A (0 1 0) slab of ordered Hf0.5Ti0.5Se2 (P2_1/m, #11) (7.7-Å-thick slab) was studied in HSE06, where its E_vac − E_CBM equals 4.9 eV.

Within LDA, a (11-20) slab of MgBe2As2 (P-3m1, #164) (11.3-Å-thick slab) is found to have an E_vac − E_CBM of 4.0 eV.

Within PBE, a (0001) slab of AgCu3O2 (R-3m, #166) (9.2-Å-thick slab) is found to have an E_vac − E_CBM of 4.4 eV.

Within PBEsol, a (11-20) slab of ilmenite cadmium metastannate (R-3, #148) (11.0-Å-thick slab) is found to have an E_vac − E_CBM of 5.7 eV.

Within PBE, a (0 1 0) slab of ZrGeO4 (zirconium germanate) (Cmmm, #65) (16.7-Å-thick slab) is found to have an E_vac − E_CBM of 6.1 eV.

Within AM05, the (11-20) surface of GaAl2P3 (P3m1) (5.8 Å film) is found to have an E_vac − E_CBM of 4.9 eV.

Within r²SCAN+rVV10, the (100) surface of ZrO2 (Pca21) (13.3 Å film) is found to have an E_vac − E_CBM of 3.6 eV. Experimentally, ZrO2 (phase not stated) has an electron affinity of 2.5 eV.

A (0 0 1) slab of KSbS2 (C2/c, #15) (11.7-Å-thick slab) was studied in LDA, where its E_vac − E_CBM equals 3.8 eV.